r²SCAN predicts that Au-197 Mossbauer data on Ca₈NiAu₂ in C2/m, No. 12 has an electric quadrupole splitting at the gold nucleus of -1.56 mm/s, a zz component of the Au electric-field-gradient tensor in its principal axis system of -14.2 ×10²¹ V/m² and an asymmetry parameter of the electric field gradient at Au of 0.48.

r2SCAN+rVV10 gives BaTiO₃(210) (P4mm)/AgGaTe₂(110) (I4̄2d) a dipole-induced potential shift at the interface of -1.14 eV.

r2SCAN + SOC predicts that Sr2GeN2 in Cmce (remark: The undoped crystal's own electrons and holes change the coefficient by 10 μV/K or more up to 10²⁰ per cm³ at 300 K, up to 10²⁰ at 600 K and up to 10²⁰ at 900 K, and the second set's often at heavier doping and lower temperature too. Those values, of which some even have their sign reversed, hang on the overlap, and on giving electrons and holes the same relaxation time. r2SCAN can close a real gap. HSE06 gives these bands a gap of 0.01 eV) has an intrinsic Seebeck coefficient at 300 K with DOS scattering of 3 μV/K.

HSE06 gives Sb on Se's site in CsSnSe3 in P-1 (site 2i at 0.19 0.62 0.61) a (0/-1) defect level above the top of the valence band of 1.51 eV and a (0/-1) defect level below the bottom of the conduction band of 0.38 eV.